First-principles data

Mg4Ag3Ge (11-20) surface (space group R-3m), thickness t = 9.3 Å by r2SCAN → specific surface energy 0.79 J m-2
Sn4Cd5PbSe2Te8 (space group Amm2) by PBEsol → near-Fermi-level density of states (DOS, window half-width ≈ 0.4 eV) 0.205 states/eV per atom
Bi2SSe2 (space group R3m), two-dimensional (2D) nanosheet, 3 layers thick by r2SCAN+rVV10 (remark: doubtful) → EA 5.89 eV
Mn2ZrGe2 (100) surface (space group I4/mmm), thickness t = 3.8 Å by r2SCAN → ⟨dNN⟩ 2.551 Å, slab thickness between the outermost nuclei 2.876 Å, smallest interatomic separation 2.493 Å
CaPbTi2O6 (space group Amm2), neutral interstitial O (O_{i}), 40 atoms/cell by HISS → calculated widest DOS gap near the Fermi level EF 4.122 eV, calculated highest occupied to lowest unoccupied eigenvalue gap 4.122 eV
Zr2Mo3Ge4 (010) surface (space group P2_1/c), thickness t = 10.2 Å by r2SCAN+SOC → vacuum work function 3.73 eV
TaW3 (100) surface (space group Immm), thickness t = 9.5 Å by HISS+SOC → calculated bandgap 0.00 eV
PtTe (10-10) surface (space group P6_3/mmc), thickness t = 3.7 Å by r2SCAN → ⟨dNN⟩ 2.745 Å, slab thickness between the outermost nuclei 2.064 Å, smallest interatomic separation 2.745 Å
ZrW4Mo5 (space group P4/mmm), (110) surface, 8.9 Å film by HSE06 → near-Fermi-level density of states (DOS, window half-width ≈ 0.2 eV) 0.612 states/eV per atom
In8Se (100) surface (space group I4/mmm), thickness t = 11.3 Å by r2SCAN (remark: doubtful) → near-Fermi-level density of states (DOS, window half-width ≈ 0.2 eV) 0.420 states/eV per atom
AuAg2 (space group Fddd), Cu on the Ag site (Cu_{Ag}) (next to 8 Ag and 4 Au), 1 in every 16 substituted by r2SCAN+SOC (remark: doubtful: it includes the strain energy of another functional's geometry) → energy of substitution 0.31 eV
fergusonite GdNbO4 (010) surface, thickness t = 11.0 Å by PBEsol → largest local magnetic moment (spin contribution) 6.870 μB
SrBiO2Cl (space group P21/m) by LDA (remark: doubtful: it includes the strain energy of another functional's geometry) → formation enthalpy -2.30 eV per atom
Mg2HfIn (space group P4/mmm), Cd substituting for In, 1 in 8 by N12 → energy of substitution 0.53 eV
NbIr (space group P4/mmm), Sc on the Nb site (Sc_{Nb}), 1 in every 16 substituted by PBEsol → near-Fermi-level density of states (DOS, window half-width ≈ 0.4 eV) 0.833 states/eV per atom
Ti4IrRh (110) surface (space group P4/mmm), thickness t = 8.6 Å by rev-vdW-DF2 → near-Fermi-level density of states (DOS, window half-width ≈ 0.2 eV) 1.074 states/eV per atom
Mg3Zr2Ga3 (space group Pmmm), Cd on the Mg site (Cd_{Mg}) (site 1 of 3), 1 in every 12 substituted by AM05 (remark: doubtful: it includes the strain energy of another functional's geometry) → energy of substitution -0.18 eV
GeBi4Se7 (space group P-3m1) by Hartree-Fock → calculated widest DOS gap near the Fermi level EF 5.785 eV, calculated highest occupied to lowest unoccupied eigenvalue gap 5.785 eV
SrRhPdP2 (space group I-4m2) by r2SCAN → unit cell dimension a 4.171 Å, lattice constant c 9.799 Å
Ti4Mo2Ge5 (space group C2/c), Al substituting for Ge (next to 2 Ge, 4 Mo and 5 Ti), 1 in 20 by r2SCAN → energy of substitution 0.08 eV
Zr3Zn4In2 (space group C2/m), (001) surface, 14.7 Å film by MACE-MPA-0 (machine-learned potential) → specific surface energy 1.09 J m-2
ScIn2N3 (10-10) surface (space group P-3m1), thickness t = 8.5 Å by r2SCAN → vacuum work function 5.13 eV
Cu2MoCl6 (space group R-3) by HSE06+D3(BJ) (remark: doubtful: it includes the strain energy of another functional's geometry) → formation enthalpy -0.83 eV per atom
Ti4V3C3N4 (space group R3m), Mn on the vanadium site (Mn_{V}) (site 3 of 3), Mn doping level: 16.7% by N12 → electron spin polarization in an energy window around EF 0.94 %, total spin magnetic moment of the cell 2.905 μB, largest local magnetic moment (spin contribution) 2.543 μB
YHfNi2Al4 (space group Amm2), (010) surface, 4.1 Å film by PBEsol → specific surface energy 1.91 J m-2
AgCu4 (space group C2/m) by r2SCAN+D3(BJ)-ATM → near-Fermi-level density of states (DOS, window half-width ≈ 0.2 eV) 0.279 states/eV per atom
SrAg2Te2 (001) surface (space group C2/c), thickness t = 13.5 Å by HSE06 → ⟨dNN⟩ 2.903 Å, slab thickness between the outermost nuclei 11.19 Å, smallest interatomic separation 2.718 Å
La5Ga2Sn (space group I4/mcm) by LDA → near-Fermi-level density of states (DOS, window half-width ≈ 0.4 eV) 1.190 states/eV per atom
Zn6S2Se3Te (space group Cm), neutral S vacancy (site 1 of 2), 36-atom cell by r2SCAN → average outward relaxation of the first-neighbor shell around the defect -0.191 Å, largest host-atom relaxation distance 0.670 Å
Pt4Ni3Ga (space group I4/mmm), (100) surface, 3.8 Å film by PBEsol+DMFT → calculated bandgap 0.00 eV
Al3PAsSb (space group C222), N substituting for As, 8.33% N by PBEsol0 → calculated widest DOS gap near the Fermi level EF 2.026 eV, calculated highest occupied to lowest unoccupied eigenvalue gap 2.026 eV
Ca2SF2 (10-11) surface (space group P-3m1), thickness t = 9.0 Å by r2SCAN+D3(BJ) → specific surface energy 1.48 J m-2